First-principles data

B2GP-PLYP-D3(BJ)//ωB97X-D3(BJ) gives gaseous La(iPrCp) (name: (isopropylcyclopentadienyl)lanthanum) (remark: a ground state's spin is unsure) a ΔE_elec(triplet − singlet) of 0.08 eV.
PBE0-D3(BJ)//ωB97X-D3(BJ) predicts that gaseous Co(CO)3⁻ (singlet, anion of: tricarbonylcobalt) has a ΔE_elec(triplet − singlet) of 0.23 eV.
ωB97M-V//ωB97X-D3(BJ) gives gaseous PtBr(CO)⁺ (singlet, cation of: bromo(carbonyl)platinum) a ΔE_elec(triplet − singlet) of 0.26 eV.
ωB97M-V//ωB97X-D3(BJ) predicts that gaseous BHEt⁻ (singlet, anion of: ethylhydridoboron) (remark: a ground state's spin is unsure) has a ΔE_elec(triplet − singlet) of 0.33 eV.
B2GP-PLYP-D3(BJ)//ωB97X-D3(BJ) predicts that gaseous YCp (name: (cyclopentadienyl)yttrium) (remark: a ground state's spin is unsure) has a ΔE_elec(triplet − singlet) of 0.49 eV.
ωB97M-V//ωB97X-D3(BJ) gives gaseous MoCp2Cl⁺ (singlet, cation of: chlorobis(cyclopentadienyl)molybdenum) (remark: a ground state's spin is unsure) a ΔE_elec(triplet − singlet) of 0.06 eV.
PBE0-D3(BJ)//ωB97X-D3(BJ) predicts that gaseous HfI(NMe2) (name: (dimethylamido)iodohafnium) has a ΔE_elec(triplet − singlet) of 0.32 eV.
r²SCAN-D4//ωB97X-D3(BJ) gives gaseous Ir(C2H4)2⁺ (singlet, cation of: bis(ethylene)iridium) (remark: a ground state's spin is unsure; the ion may have a lower form) a ΔE_elec(triplet − singlet) of 0.32 eV.
r²SCAN-D4//ωB97X-D3(BJ) predicts that gaseous NbO(OMe)2⁻ (singlet, anion of: dimethoxooxoniobium) has a ΔE_elec(triplet − singlet) of 0.30 eV.
r²SCAN-D4//ωB97X-D3(BJ) gives gaseous HfCpH2⁻ (singlet, anion of: (cyclopentadienyl)dihydridohafnium) (remark: a ground state's spin is unsure) a ΔE_elec(triplet − singlet) of -0.13 eV.
ωB97M-V//ωB97X-D3(BJ) gives gaseous WF3Cl (name: chlorotrifluorotungsten) (remark: a ground state's spin is unsure) a ΔE_elec(triplet − singlet) of 0.14 eV.
ωB97M-V//ωB97X-D3(BJ) gives gaseous RuH(PF3)2⁻ (singlet, anion of: hydridobis(trifluorophosphine)ruthenium) a ΔE_elec(triplet − singlet) of 0.47 eV.